First-principles data

ZrGaGe (Cmcm) by r²SCAN -> density 7.06 g/cm³, energy above competing phases 81 meV/atom, cohesive energy 4.69 eV/atom, states at Fermi level 0.38 per eV per atom
Li₃In₅O₉ (Cm) by r²SCAN -> shear modulus 50 GPa, Young's modulus 131 GPa